DFT results

Cu3Ca2 in Immm / r2SCAN meta-GGA / unscreened plasma energy of the conduction electrons 4.94 eV / minimum Drude plasma frequency over polarization directions 4.02 eV / lowest plasmon energy 9.24 eV / plasmonic quality factor −ε1/ε2 at 633 nm 1.1 / fraction of incident sunlight absorbed by an opaque specimen 32 % / light transmittance τv of a 10 nm layer 44 %
Al9Ag2Ca3 in Immm / r2SCAN meta-GGA / unscreened plasma energy of the conduction electrons 3.31 eV / minimum Drude plasma frequency over polarization directions 2.79 eV / lowest plasmon energy 13.37 eV / plasmonic quality factor −ε1/ε2 at 633 nm 0.22 / fraction of incident sunlight absorbed by an opaque specimen 37 % / light transmittance τv of a 10 nm layer 17 %
AlFe2Ge in Pm-3m / r2SCAN meta-GGA / unscreened plasma energy of the conduction electrons 3.04 eV / lowest plasmon energy 20.47 eV / fraction of incident sunlight absorbed by an opaque specimen 48 % / light transmittance τv of a 10 nm layer 28 % / absorptive part ε2 of the interband dielectric function averaged from 800 to 2500 nm 29
Sc8CSe3S3 in R-3m / r2SCAN meta-GGA / unscreened plasma energy of the conduction electrons 2.57 eV / minimum Drude plasma frequency over polarization directions 1.91 eV / lowest plasmon energy 18.10 eV / plasmonic quality factor −ε1/ε2 at 633 nm 0.30 / fraction of incident sunlight absorbed by an opaque specimen 51 % / light transmittance τv of a 10 nm layer 55 %
Y2CuZn16 in R3m / r2SCAN meta-GGA / unscreened plasma energy of the conduction electrons 4.09 eV / lowest plasmon energy 12.70 eV / fraction of incident sunlight absorbed by an opaque specimen 35 % / light transmittance τv of a 10 nm layer 18 % / bandwidth of hyperbolic dispersion 0.00 eV / absorptive part ε2 of the interband dielectric function averaged from 800 to 2500 nm 48
YRh5As2 in Immm / r2SCAN meta-GGA / unscreened plasma energy of the conduction electrons 3.52 eV / minimum Drude plasma frequency over polarization directions 3.22 eV / lowest plasmon energy 15.08 eV / plasmonic quality factor −ε1/ε2 at 633 nm 0.10 / fraction of incident sunlight absorbed by an opaque specimen 40 % / light transmittance τv of a 10 nm layer 20 %
Zn2AuPd2Sc in P-3m1 / r2SCAN meta-GGA / unscreened plasma energy of the conduction electrons 6.28 eV / minimum Drude plasma frequency over polarization directions 5.98 eV / lowest plasmon energy 11.44 eV / plasmonic quality factor −ε1/ε2 at 633 nm 0.57 / fraction of incident sunlight absorbed by an opaque specimen 34 % / light transmittance τv of a 10 nm layer 39 %
Zn4AuAg3La2 in P-4m2 / r2SCAN meta-GGA / unscreened plasma energy of the conduction electrons 4.13 eV / minimum Drude plasma frequency over polarization directions 3.31 eV / lowest plasmon energy 11.03 eV / plasmonic quality factor −ε1/ε2 at 633 nm 0.71 / fraction of incident sunlight absorbed by an opaque specimen 29 % / light transmittance τv of a 10 nm layer 32 %
In2Rh2Ca in P4/mbm / r2SCAN meta-GGA / unscreened plasma energy of the conduction electrons 4.43 eV / minimum Drude plasma frequency over polarization directions 3.75 eV / lowest plasmon energy 11.83 eV / plasmonic quality factor −ε1/ε2 at 633 nm 0.19 / fraction of incident sunlight absorbed by an opaque specimen 46 % / light transmittance τv of a 10 nm layer 38 %
SrGa2 (strontium digallide) in Imma / r2SCAN meta-GGA / unscreened plasma energy of the conduction electrons 2.68 eV / minimum Drude plasma frequency over polarization directions 2.29 eV / lowest plasmon energy 12.42 eV / fraction of incident sunlight absorbed by an opaque specimen 43 % / light transmittance τv of a 10 nm layer 13 % / bandwidth of hyperbolic dispersion 0.00 eV
ZnAg11Sr in C2/m / r2SCAN meta-GGA / unscreened plasma energy of the conduction electrons 5.93 eV / minimum Drude plasma frequency over polarization directions 5.22 eV / lowest plasmon energy 7.33 eV / plasmonic quality factor −ε1/ε2 at 633 nm 2.6 / fraction of incident sunlight absorbed by an opaque specimen 16 % / light transmittance τv of a 10 nm layer 43 %
SrPdPtIn2 in P4/nmm / r2SCAN meta-GGA / unscreened plasma energy of the conduction electrons 4.77 eV / minimum Drude plasma frequency over polarization directions 3.57 eV / lowest plasmon energy 10.56 eV / plasmonic quality factor −ε1/ε2 at 633 nm 0.83 / fraction of incident sunlight absorbed by an opaque specimen 32 % / light transmittance τv of a 10 nm layer 39 %